First-principles data

crystal, functional, density of states within about 0.4 eV of the Fermi level [states/eV per atom]
marcasite-type ruthenium dinitride, MS-PBEl, 0.383